ScCuZnAl [F$\bar{4}$3m, cubic]
functional: DFT-r2SCAN
C11: 152 GPa
C12: 85.3 GPa
C44: 79.6 GPa

UPd₂Al₃ [P6/mmm]
functional: DFT-r2SCAN
shortest Pd–Al distance: 2.63 Å
shortest U–Pd distance: 3.10 Å